Compound	Symmetry	Method	Result
cubic Sc₄P₃Se	Pm-3m	PBEsol	volume per atom 18.4 Å³/atom
monoclinic K₂CaI₂Br₂	Cm	PBEsol	Voigt–Reuss–Hill shear modulus 7.80 GPa; VRH Young's modulus 19.80 GPa; highest zone-center phonon frequency of the computed cell 195.3 1/cm; mixing energy relative to K₂CaBr₄ and K₂CaI₄ in the C2/m structure 5.092 meV/atom; Poisson's ratio νH in the Hill approximation 0.270; polycrystalline longitudinal sound velocity 2.670 km s⁻¹
orthorhombic ScCoNi₂B₂	Cccm	vdW-DF-cx	volume per atom 10.2 Å³/atom
Ti5Ag3	P-4m2	PET-OMat-S (machine-learned potential)	bulk modulus K 113 GPa
rhombohedral La₂NiAg	R3m	r2SCAN	ΔHf -0.17 eV/atom
Ca2SrCl6	P-62m	r2SCAN	lowest zone-center optical phonon frequency (negative if imaginary) -74.08 1/cm
tetragonal ZnNiP	P4/nmm	r2SCAN	ΔHf -0.34 eV/atom
orthorhombic Li₃TaSe₂Te₂	Cmm2	PBEsol	volume per atom 32.1 Å³/atom